When La3Pd7Sb4 (C2/m) is calculated with r²SCAN, the plasma energy is 2.52 eV, the Fermi velocity v_F (rms) is 3.28 ×10⁵ m/s, the electrical resistivity times electron MFP is 27.7 ×10⁻¹⁶ Ω m², the smallest intraband plasma frequency is 1.92 eV, the ω_p,max is 3.30 eV and the best-axis ρλ is 17.0 ×10⁻¹⁶ Ω m².
We ran r²SCAN on Hf2NbAu (P4/mmm) and found that its plasma energy is 5.36 eV, its Fermi velocity v_F (rms) is 4.94 ×10⁵ m/s, its electrical resistivity times electron MFP is 8.74 ×10⁻¹⁶ Ω m², its smallest intraband plasma frequency is 4.50 eV, its ω_p,max is 5.75 eV and its best-axis ρλ is 7.69 ×10⁻¹⁶ Ω m².
When CrAl2 (Cmcm, #63) is calculated with r²SCAN, the plasma energy is 3.71 eV, the Fermi velocity v_F (rms) is 5.20 ×10⁵ m/s, the electrical resistivity times electron MFP is 19.3 ×10⁻¹⁶ Ω m², the smallest intraband plasma frequency is 0.90 eV, the ω_p,max is 4.61 eV and the best-axis ρλ is 12.4 ×10⁻¹⁶ Ω m².
We ran r2SCAN+rVV10 on Au3Ga2Te4 (C2/c, #15) and found that its plasma energy is 1.35 eV, its Fermi velocity v_F (rms) is 3.97 ×10⁵ m/s, its electrical resistivity times electron MFP is 117 ×10⁻¹⁶ Ω m², its smallest intraband plasma frequency is 0.53 eV, its ω_p,max is 2.17 eV and its best-axis ρλ is 48.3 ×10⁻¹⁶ Ω m².
When KRu2O6 (P-31m, #162) is calculated with r²SCAN, the plasma energy is 1.26 eV, the Fermi velocity v_F (rms) is 2.14 ×10⁵ m/s, the electrical resistivity times electron MFP is 74.5 ×10⁻¹⁶ Ω m², the smallest intraband plasma frequency is 0.11 eV, the ω_p,max is 1.54 eV and the best-axis ρλ is 49.8 ×10⁻¹⁶ Ω m².
When CaCuSn2 (P21/m, #11) is calculated with r²SCAN, the plasma energy is 4.86 eV, the Fermi velocity v_F (rms) is 9.03 ×10⁵ m/s, the electrical resistivity times electron MFP is 19.5 ×10⁻¹⁶ Ω m², the smallest intraband plasma frequency is 2.49 eV, the ω_p,max is 5.74 eV and the best-axis ρλ is 14.0 ×10⁻¹⁶ Ω m².
We ran r²SCAN on La2P3 (R-3m, #166) and found that its plasma energy is 4.12 eV, its Fermi velocity v_F (rms) is 7.93 ×10⁵ m/s, its electrical resistivity times electron MFP is 23.9 ×10⁻¹⁶ Ω m², its smallest intraband plasma frequency is 1.04 eV, its ω_p,max is 4.99 eV and its best-axis ρλ is 16.3 ×10⁻¹⁶ Ω m².
When Sc3Au2Zn2 (Cmmm, #65) is calculated with r²SCAN, the plasma energy is 4.65 eV, the Fermi velocity v_F (rms) is 4.33 ×10⁵ m/s, the electrical resistivity times electron MFP is 10.7 ×10⁻¹⁶ Ω m², the smallest intraband plasma frequency is 3.26 eV, the ω_p,max is 5.55 eV and the best-axis ρλ is 8.22 ×10⁻¹⁶ Ω m².